DFT results

CrB (Cmcm), (001) surface, 4.4 Å film by PBEsol (remark: doubtful) → work function 4.65 eV; vs measured: CrB (Cmcm): work function 3.03 eV (298 K)
NiO (Fm-3m), (001) surface, 6.3 Å film by vdW-DF-cx (remark: not the ground state; doubtful) → work function 4.39 eV; vs measured: NiO (NaCl type, Fm-3m): work function 5.55 eV